r²SCAN run on Cu₄Pt₃IrAs [Amm2, no. 38] finished: enthalpy of formation = -0.08 eV/atom
r²SCAN run on CdAg₂GeS₄ [P-42m, no. 111] finished: enthalpy of formation = -0.42 eV/atom
B3LYP run on ScY₂TlK₂S₆ [C2/m, no. 12] finished: enthalpy of formation = -2.00 eV/atom
r²SCAN+rVV10 run on NaCaCu2Sb2 [P4mm] finished: enthalpy of formation = -0.50 eV/atom